First-principles data

1. ZrTi3O8 (C222), +1.5% uniaxial strain along [001]: rigid-ion Morse (force field) E_strained − E_unstrained 1.857 meV/atom, uniaxial stress σ (positive in tension) 3.262 GPa
2. CdZn3O4 (C2/m, no. 12): LDA density ρ 7.635 g/cm^3, nearest-neighbor distance averaged over all atoms 2.098 Å, unit cell dimension a 10.13 Å, unit-cell parameter b 3.036 Å, lattice parameter c 5.350 Å, interaxial angle β in the conventional cell 99.92 °